Crystal	Case	Theory	Remark	Result
a-SiO₂ surface, OH coverage 4.1 nm⁻²	reaction OH* + MeSO3H → O3SMe* + H2O (surface group's replacement), cell cross-section 1.45 nm² parallel to the surface	r2SCAN+rVV10	not checked against measurements; one patch of a glass that a learned potential made	surface reaction barrier from the adsorbed reactant, E_act 0.87 eV; saddle-point energy relative to the separated reactants -0.26 eV; reverse activation energy from the adsorbed products 0.71 eV
Si(111), with one H on each top Si atom	etch step (*Si)Si(OH)3 + H2O(g) → *SiH + Si(OH)4(g) (H2O breaking the last Si-Si back bond), 1.15 nm² cell	ωB97M-V//r2SCAN+rVV10 with a CCSD(T) cluster correction	r2SCAN+rVV10 missed its lab check on barriers; the reference surface relaxed to a lower form	forward activation barrier starting from the adsorbed reactant 1.51 eV; transition-state energy vs. reactants at infinite separation 1.06 eV; reverse activation energy from the adsorbed products 2.20 eV